Y3Mg2Au3Sn (Amm2, no. 38) was studied in r²SCAN, where its 44 component of the elastic stiffness tensor in Voigt notation equals 36.5 GPa, its 55 component of the elastic stiffness tensor in Voigt notation equals 49.1 GPa and its 66 component of the elastic stiffness tensor in Voigt notation equals 45.3 GPa. Within r2SCAN+rVV10, barium tetrachloroaluminate (P2/c, no. 13) is found to have a 46 component of the elastic stiffness tensor in Voigt notation of 0.7 GPa. Sr2TaO3N (Immm) was studied in r²SCAN, where its 11 component of the elastic stiffness tensor in Voigt notation equals 307 GPa, its 12 component of the elastic stiffness tensor in Voigt notation equals 61.3 GPa, its 13 component of the elastic stiffness tensor in Voigt notation equals 84.2 GPa, its 22 component of the elastic stiffness tensor in Voigt notation equals 326 GPa, its 23 component of the elastic stiffness tensor in Voigt notation equals 72.4 GPa and its 33 component of the elastic stiffness tensor in Voigt notation equals 262 GPa. Within r2SCAN+U, sodium chromium pyrophosphate (P21/c, no. 14) is found to have a 11 component of the elastic stiffness tensor in Voigt notation of 174 GPa, a 12 component of the elastic stiffness tensor in Voigt notation of 48.8 GPa, a 13 component of the elastic stiffness tensor in Voigt notation of 57.2 GPa, a 22 component of the elastic stiffness tensor in Voigt notation of 118 GPa, a 23 component of the elastic stiffness tensor in Voigt notation of 65.6 GPa and a 33 component of the elastic stiffness tensor in Voigt notation of 175 GPa. Within r²SCAN, Zr2Ti3Al (P-62c) is found to have a 11 component of the elastic stiffness tensor in Voigt notation of 157 GPa, a 12 component of the elastic stiffness tensor in Voigt notation of 72.6 GPa, a 13 component of the elastic stiffness tensor in Voigt notation of 72.6 GPa, a 33 component of the elastic stiffness tensor in Voigt notation of 206 GPa and a 44 component of the elastic stiffness tensor in Voigt notation of 66.7 GPa. Cu2SnS3 (Fdd2) was studied in r²SCAN, where its 44 component of the elastic stiffness tensor in Voigt notation equals 41.3 GPa, its 55 component of the elastic stiffness tensor in Voigt notation equals 41.4 GPa and its 66 component of the elastic stiffness tensor in Voigt notation equals 17.6 GPa. Within r2SCAN+rVV10, GaSn2Bi (R3m) is found to have a 11 component of the elastic stiffness tensor in Voigt notation of 64.8 GPa, a 12 component of the elastic stiffness tensor in Voigt notation of 38.4 GPa, a 13 component of the elastic stiffness tensor in Voigt notation of 48.5 GPa, a 33 component of the elastic stiffness tensor in Voigt notation of 81.3 GPa, a 44 component of the elastic stiffness tensor in Voigt notation of 24.9 GPa and a 14 component of the elastic stiffness tensor in Voigt notation of -5.9 GPa. Within r²SCAN, AgCrGeS3 (Cmcm) is found to have a 44 component of the elastic stiffness tensor in Voigt notation of 18.1 GPa, a 55 component of the elastic stiffness tensor in Voigt notation of 33.4 GPa and a 66 component of the elastic stiffness tensor in Voigt notation of 25.8 GPa. Within r²SCAN, Hf3ZrN (Cm, no. 8) is found to have a 11 component of the elastic stiffness tensor in Voigt notation of 264 GPa, a 12 component of the elastic stiffness tensor in Voigt notation of 92.4 GPa, a 13 component of the elastic stiffness tensor in Voigt notation of 66.1 GPa, a 22 component of the elastic stiffness tensor in Voigt notation of 234 GPa, a 23 component of the elastic stiffness tensor in Voigt notation of 94.5 GPa and a 33 component of the elastic stiffness tensor in Voigt notation of 230 GPa. SrScGe (P4/nmm) was studied in r²SCAN, where its 11 component of the elastic stiffness tensor in Voigt notation equals 95.0 GPa, its 12 component of the elastic stiffness tensor in Voigt notation equals 20.2 GPa, its 13 component of the elastic stiffness tensor in Voigt notation equals 25.3 GPa, its 33 component of the elastic stiffness tensor in Voigt notation equals 77.0 GPa, its 44 component of the elastic stiffness tensor in Voigt notation equals 30.2 GPa and its 66 component of the elastic stiffness tensor in Voigt notation equals 39.8 GPa. Within r2SCAN+U, FeRuO4 (P21/c, no. 14) is found to have a 44 component of the elastic stiffness tensor in Voigt notation of 146 GPa, a 55 component of the elastic stiffness tensor in Voigt notation of 99.4 GPa, a 66 component of the elastic stiffness tensor in Voigt notation of 161 GPa, a 15 component of the elastic stiffness tensor in Voigt notation of 40.3 GPa, a 25 component of the elastic stiffness tensor in Voigt notation of -25.9 GPa and a 35 component of the elastic stiffness tensor in Voigt notation of 17.4 GPa. Co6Sn5B2 (P-62m, no. 189) was studied in r²SCAN, where its 11 component of the elastic stiffness tensor in Voigt notation equals 278 GPa, its 12 component of the elastic stiffness tensor in Voigt notation equals 94.0 GPa, its 13 component of the elastic stiffness tensor in Voigt notation equals 91.9 GPa, its 33 component of the elastic stiffness tensor in Voigt notation equals 320 GPa and its 44 component of the elastic stiffness tensor in Voigt notation equals 81.8 GPa. Mg8V5O16 (P1, no. 1) was studied in r2SCAN+U, where its 11 component of the elastic stiffness tensor in Voigt notation equals 297 GPa, its 12 component of the elastic stiffness tensor in Voigt notation equals 104 GPa, its 13 component of the elastic stiffness tensor in Voigt notation equals 103 GPa, its 22 component of the elastic stiffness tensor in Voigt notation equals 287 GPa, its 23 component of the elastic stiffness tensor in Voigt notation equals 104 GPa and its 33 component of the elastic stiffness tensor in Voigt notation equals 293 GPa. Within r²SCAN, PtIn3 (Cmcm, no. 63) is found to have a 11 component of the elastic stiffness tensor in Voigt notation of 107 GPa, a 12 component of the elastic stiffness tensor in Voigt notation of 75.1 GPa, a 13 component of the elastic stiffness tensor in Voigt notation of 73.6 GPa, a 22 component of the elastic stiffness tensor in Voigt notation of 161 GPa, a 23 component of the elastic stiffness tensor in Voigt notation of 58.1 GPa and a 33 component of the elastic stiffness tensor in Voigt notation of 122 GPa. Within r²SCAN, Co5RhAl6 (Cmmm, no. 65) is found to have a 44 component of the elastic stiffness tensor in Voigt notation of 149 GPa, a 55 component of the elastic stiffness tensor in Voigt notation of 149 GPa and a 66 component of the elastic stiffness tensor in Voigt notation of 97.5 GPa. iron distannide (C2/m, no. 12) was studied in r²SCAN, where its 11 component of the elastic stiffness tensor in Voigt notation equals 78.7 GPa, its 12 component of the elastic stiffness tensor in Voigt notation equals 26.5 GPa, its 13 component of the elastic stiffness tensor in Voigt notation equals 43.6 GPa, its 22 component of the elastic stiffness tensor in Voigt notation equals 88.5 GPa, its 23 component of the elastic stiffness tensor in Voigt notation equals 53.4 GPa and its 33 component of the elastic stiffness tensor in Voigt notation equals 140 GPa.